{"compound": "BaSnNb₂O₆", "space_group": "No. 123", "system": "-3% equibiaxial strain in (001)", "method": "DFT (PBEsol)", "remark": "doubtful", "ΔE vs. the undeformed cell [meV/atom]": 34.17}